{"formula": "clean Si(111)-2×2 with adatoms", "case": "band of the wag of BH2 bonded to Si (one mode per cell) at the reacting site after the step BH3(g) → BH2* + H* (at an adatom and the nearest rest atom (bare Si and bare Si)), supercell cross-section 1.5 nm²", "xc": "GGA-PBEsol", "remark": "the product may have lower forms", "harmonic wavenumber [cm-1]": 774}